Computed values

rock-salt YAs (Fm-3m), -3% biaxial strain in the (001) plane by GGA-PBEsol (remark: doubtful) -> Drude plasma energy (in the basal plane) 2.844 eV
beta-LiAl (Fd-3m), +1.5% uniaxial strain along [111] by PW91 (remark: doubtful) -> Drude plasma energy (in the basal plane) 2.667 eV
SrAl2Si2 (P-3m1, #164) by GGA-PBEsol (remark: doubtful) -> Drude plasma energy (in the basal plane) 2.341 eV
WC-type TaAs by GGA-PBE (remark: doubtful) -> Drude plasma energy (in the basal plane) 1.574 eV
YSi2 (R-3m, #166) by GGA-PBEsol (remark: doubtful) -> Drude plasma energy (in the basal plane) 4.813 eV
CoTe (P6_3/mmc, #194) by GGA-PBEsol -> Drude plasma energy (in the basal plane) 4.768 eV, resistivity times mean free path, ρλ (mean over directions) 9.796 10⁻¹⁶ Ω m², resistivity times mean free path, ρλ (in the basal plane) 10.20 10⁻¹⁶ Ω m², resistivity times mean free path, ρλ (along c) 9.085 10⁻¹⁶ Ω m²
3R-CaGe2 by GGA-PBEsol (remark: doubtful) -> Drude plasma energy (in the basal plane) 1.959 eV
Ti2Cd (I4/mmm), +0.8% biaxial strain in the (001) plane by GGA-PBEsol (remark: doubtful) -> Drude plasma energy (in the basal plane) 3.299 eV